Calculated properties

orthorhombic AgScTe2O8 [Cmmm, #65], T/K = 300 by r²SCAN → phonon frequency below which 50% of the heat is carried 73 1/cm, phonon frequency below which 90% of the heat is carried 219 1/cm
trigonal Ba3Sc2MoO9 [P-3m1, #164], T/K = 300 by r²SCAN → phonon frequency below which 50% of the heat is carried 65 1/cm, phonon frequency below which 90% of the heat is carried 289 1/cm
rhombohedral AuScS2 [R-3m, #166], T/K = 300 by r²SCAN → phonon frequency below which 50% of the heat is carried 42 1/cm, phonon frequency below which 90% of the heat is carried 167 1/cm
triclinic V2O3 [P-1, #2], T/K = 300 by r2SCAN+U → phonon frequency below which 50% of the heat is carried 94 1/cm, phonon frequency below which 90% of the heat is carried 253 1/cm
tetragonal Zn2GaPN4 [I-4, #82], T/K = 600 by r²SCAN → phonon frequency below which 50% of the heat is carried 82 1/cm, phonon frequency below which 90% of the heat is carried 137 1/cm
triclinic MnIn2SeS3 [P1, #1], T/K = 300 by r2SCAN+rVV10 → phonon frequency below which 50% of the heat is carried 34 1/cm, phonon frequency below which 90% of the heat is carried 61 1/cm
tetragonal Ba2HfO4 [I4/mmm, #139], T/K = 300 by r²SCAN → phonon frequency below which 50% of the heat is carried 57 1/cm, phonon frequency below which 90% of the heat is carried 300 1/cm
CaMnTeO6 [P312], at 600 K by r2SCAN+U → phonon frequency below which 50% of the heat is carried 94 1/cm, phonon frequency below which 90% of the heat is carried 217 1/cm
CoMn2SiO4 [Cm], at 300 K by r2SCAN+U → phonon frequency below which 50% of the heat is carried 57 1/cm, phonon frequency below which 90% of the heat is carried 164 1/cm
tetragonal Nb2FeNiSn2 [I-42d, #122], T/K = 600 by r²SCAN → phonon frequency below which 50% of the heat is carried 79 1/cm, phonon frequency below which 90% of the heat is carried 180 1/cm
orthorhombic K2MnTe2 [Ibam, #72], T/K = 300 by r2SCAN+rVV10 → phonon frequency below which 50% of the heat is carried 23 1/cm, phonon frequency below which 90% of the heat is carried 69 1/cm
tetragonal RuAsO4 [I4_1md, #109], T/K = 600 by r²SCAN → phonon frequency below which 50% of the heat is carried 97 1/cm, phonon frequency below which 90% of the heat is carried 282 1/cm
cubic Co2FeSi [Fm-3m, #225], T/K = 600 by r²SCAN → phonon frequency below which 50% of the heat is carried 157 1/cm, phonon frequency below which 90% of the heat is carried 255 1/cm
cordierite (Mg2Al4Si5O18), T/K = 600 by r²SCAN → phonon frequency below which 50% of the heat is carried 65 1/cm, phonon frequency below which 90% of the heat is carried 234 1/cm
monoclinic Sm2Ta2O7Cl2 [C2/m, #12], T/K = 600 by r²SCAN → phonon frequency below which 50% of the heat is carried 68 1/cm, phonon frequency below which 90% of the heat is carried 306 1/cm
AgZnCr4Se8 [F-43m], at 300 K by r²SCAN → phonon frequency below which 50% of the heat is carried 33 1/cm, phonon frequency below which 90% of the heat is carried 100 1/cm